Simulation summary

Cs<sub>2</sub>TeI<sub>2</sub>Cl<sub>4</sub> (#12)
functional: r2SCAN, of the electrons alone, at long wavelengths
birefringence: 0.343
refraction index: 1.971

CuTiP (#62)
functional: r2SCAN
average volume per atom: 13.0 A^3/atom